Simulation summary

Compound & Space group & Theory & Share of polar phonons in the pure crystal's scattering of electrons at 600 K [%] & Ratio of the best axis's peak power factor with electrons at 600 K by AMSET to the worst axis's at that doping & Peak power factor with electrons at 600 K by AMSET along the best axis [μW/(cm K²)] & Conductivity with 10¹⁹ electrons per cm³ at 600 K by AMSET [S/cm] & Mobility with 10¹⁹ electrons per cm³ at 600 K by AMSET [cm²/(V s)] \\
\hline
MgZnS2 & P-4m2 & AMSET without the carriers' screening of phonons (r²SCAN's bands fitted to HSE06's, with spin-orbit coupling) & 96 & 1.0 & 3.1 & 65 & 41 \\
β-gallium(II) sulfide & - & AMSET without the carriers' screening of phonons (r²SCAN's bands fitted to HSE06's, with spin-orbit coupling) & 89 & 1.4 & 26.2 & 43 & 27 \\
hexagonal lithium antimonide & P6$_{3}$/mmc & AMSET without the carriers' screening of phonons (r²SCAN's bands fitted to HSE06's, with spin-orbit coupling) & 98 & 1.4 & 12.8 & 89 & 55 \\
cinnabar (mercuric sulfide) & P3$_{2}$21 & AMSET without the carriers' screening of phonons (r²SCAN's bands fitted to HSE06's, with spin-orbit coupling) & 98 & 1.5 & 8.1 & 29 & 18 \\
beta-gallium oxyhydroxide & - & AMSET without the carriers' screening of phonons (r²SCAN's bands fitted to HSE06's, with spin-orbit coupling) & 92 & 1.2 & 1.9 & 34 & 21 \\
ZnHfN2 & P3m1 & AMSET without the carriers' screening of phonons (r²SCAN's bands fitted to HSE06's, with spin-orbit coupling) & 90 & 6.7 & 35.4 & 13 & 8 \\
hexagonal Zn$_{2}$InGaO$_{5}$ & P6$_{3}$/mmc & AMSET without the carriers' screening of phonons (r²SCAN's bands fitted to HSE06's, with spin-orbit coupling) & 99 & 1.1 & 2.6 & 49 & 31 \\
Sb2TeS2 & R-3m & AMSET without the carriers' screening of phonons (r²SCAN's bands fitted to HSE06's, with spin-orbit coupling) & 90 & 3.2 & 22.5 & 67 & 42 \\
hexagonal Ca$_{3}$(BO$_{3}$)P & P6$_{3}$/mmc & AMSET without the carriers' screening of phonons (r²SCAN's bands fitted to HSE06's, with spin-orbit coupling) & 99 & 2.7 & 7.3 & 35 & 22 \\
tetragonal BiGa$_{2}$S$_{4}$ & P4/nnc & AMSET without the carriers' screening of phonons (r²SCAN's bands fitted to HSE06's, with spin-orbit coupling) & 95 & 1.2 & 1.2 & 1 & 1 \\
half-Heusler TiPdSn & - & AMSET without the carriers' screening of phonons (r²SCAN's bands fitted to HSE06's, with spin-orbit coupling) & 96 & 1.0 & 67.7 & 78 & 48 \\
orthorhombic ordered CdTe$_{0.75}$S$_{0.25}$ & Pmm2 & AMSET without the carriers' screening of phonons (r²SCAN's bands fitted to HSE06's, with spin-orbit coupling) & 96 & 1.1 & 4.1 & 202 & 126 \\
half-Heusler LiGaSi & - & AMSET without the carriers' screening of phonons (r²SCAN's bands fitted to HSE06's, with spin-orbit coupling) & 67 & 1.0 & 64.7 & 293 & 183 \\
monoclinic RbIn$_{5}$S$_{8}$ & C2/m & AMSET without the carriers' screening of phonons (r²SCAN's bands fitted to HSE06's, with spin-orbit coupling) & 98 & 4.9 & 4.1 & 47 & 29 \\
orthorhombic Al$_{2}$Te$_{2}$Se & Imm2 & AMSET without the carriers' screening of phonons (r²SCAN's bands fitted to HSE06's, with spin-orbit coupling) & 88 & 1.6 & 39.0 & 38 & 24 \\
monoclinic ordered AgInSe$_{0.5}$S$_{1.5}$ & C2 & AMSET without the carriers' screening of phonons (r²SCAN's bands fitted to HSE06's, with spin-orbit coupling) & 92 & 1.1 & 4.7 & 156 & 97 \\
SrLa2Se4 & I-42d & AMSET without the carriers' screening of phonons (r²SCAN's bands fitted to HSE06's, with spin-orbit coupling) & 99 & 1.3 & 12.9 & 13 & 8 \\
tetragonal Ag$_{2}$GaBS$_{4}$ & I$\bar{4}$ & AMSET without the carriers' screening of phonons (r²SCAN's bands fitted to HSE06's, with spin-orbit coupling) & 89 & 1.0 & 4.6 & 102 & 63 \\
rhombohedral Y$_{3}$InS$_{6}$ & R3 & AMSET without the carriers' screening of phonons (r²SCAN's bands fitted to HSE06's, with spin-orbit coupling) & 99 & 2.3 & 6.9 & 5 & 3 \\
orthorhombic Ca$_{5}$In$_{2}$Sb$_{6}$ & Pbam & AMSET without the carriers' screening of phonons (r²SCAN's bands fitted to HSE06's, with spin-orbit coupling) & 91 & 6.2 & 18.6 & 54 & 34 \\
Cu2CdGeSeS3 & Cm & AMSET without the carriers' screening of phonons (r²SCAN's bands fitted to HSE06's, with spin-orbit coupling) & 94 & 1.0 & 6.7 & 212 & 132 \\
hexagonal lithium phosphide & P6$_{3}$/mmc & AMSET without the carriers' screening of phonons (r²SCAN's bands fitted to HSE06's, with spin-orbit coupling) & 98 & 1.5 & 10.3 & 71 & 44 \\
rhombohedral indium zinc sulfide & R3m & AMSET without the carriers' screening of phonons (r²SCAN's bands fitted to HSE06's, with spin-orbit coupling) & 93 & 1.0 & 3.1 & 82 & 51 \\
cubic copper vanadium selenide & P$\bar{4}$3m & AMSET without the carriers' screening of phonons (r²SCAN's bands fitted to HSE06's, with spin-orbit coupling) & 70 & 1.0 & 20.4 & 10 & 6 \\